## ZrGeO4 (I41/a), V substituting for Ge, 1 in 8
LDA results
remark: doubtful: it includes the strain energy of another functional's geometry
substitutional energy: -1.48 eV

## P₂S₃ (Pmn2₁), isolated sheet, 1 layer
rVV10 results
cleaving energy: 0.25 J/m^2

## (100) LaCoSb₂ surface (P4/nmm), 4.3 Å film
r2SCAN results
mean distance to the closest neighbouring atom: 2.612 Å
slab thickness between the outermost nuclei: 3.394 Å
shortest interatomic distance: 2.484 Å

## (110) FeCo₂Ni₂ surface (I4mm), 5.2 Å film
EAM (force field) results
surface energy: 1.90 J/m^2